First-principles data

When Ta4Mo3Ir [No. 47] is calculated with r²SCAN, the density ρ is 15.17 g/cm^3, the energy above the lowest-energy combination of other phases is 16 meV per atom, the E_coh is 7.34 eV/atom and the electronic density of states at the Fermi level N(EF) is 0.58 per eV per atom.
When MgV4O10 [No. 2] is calculated with r2SCAN+U, the density ρ is 3.40 g/cm^3 and the energy above the lowest-energy combination of other phases is 52 meV per atom.
We ran r²SCAN on CuGeAsTe [No. 160] and found that its density ρ is 5.73 g/cm^3, its energy above the lowest-energy combination of other phases is 48 meV per atom, its E_coh is 3.28 eV/atom and its electronic density of states at the Fermi level N(EF) is 0.25 per eV per atom.
We ran r²SCAN on NiPt4Zn3 [I4/mmm] and found that its density ρ is 15.47 g/cm^3, its energy above the lowest-energy combination of other phases is 4 meV per atom, its E_coh is 4.48 eV/atom and its electronic density of states at the Fermi level N(EF) is 0.32 per eV per atom.
When Ga3Ir(NO2)4(NO3)16 [P1] is calculated with r2SCAN+rVV10, the density ρ is 2.70 g/cm^3, the energy above the lowest-energy combination of other phases is 29 meV per atom and the E_coh is 3.80 eV/atom.
We ran r²SCAN on Ca2OsSi2 [No. 12] and found that its density ρ is 5.23 g/cm^3, its energy above the lowest-energy combination of other phases is 31 meV per atom, its E_coh is 4.87 eV/atom and its electronic density of states at the Fermi level N(EF) is 0.47 per eV per atom.
When Hf3Ru4In [No. 229] is calculated with r²SCAN, the density ρ is 13.19 g/cm^3, the energy above the lowest-energy combination of other phases is 5 meV per atom, the E_coh is 6.54 eV/atom and the electronic density of states at the Fermi level N(EF) is 0.34 per eV per atom.
We ran r2SCAN+rVV10 on ordered In0.25Ga0.75Sb [No. 215] and found that its density ρ is 5.61 g/cm^3, its energy above the lowest-energy combination of other phases is 15 meV per atom and its E_coh is 3.04 eV/atom.
When Cs2Pb2Te3 [No. 199] is calculated with r2SCAN+rVV10, the density ρ is 4.69 g/cm^3, the energy above the lowest-energy combination of other phases is 128 meV per atom and the E_coh is 2.89 eV/atom.
When KAsSe2 [No. 9] is calculated with r²SCAN, the density ρ is 3.53 g/cm^3, the energy above the lowest-energy combination of other phases is -20 meV per atom and the E_coh is 2.92 eV/atom.
When Dy2Mn12P7 [P-6] is calculated with r2SCAN+rVV10, the density ρ is 6.82 g/cm^3, the energy above the lowest-energy combination of other phases is -13 meV per atom and the electronic density of states at the Fermi level N(EF) is 0.54 per eV per atom.
When Sc2W3Si4 [No. 62] is calculated with r²SCAN, the density ρ is 8.98 g/cm^3, the energy above the lowest-energy combination of other phases is -66 meV per atom, the E_coh is 6.23 eV/atom and the electronic density of states at the Fermi level N(EF) is 0.30 per eV per atom.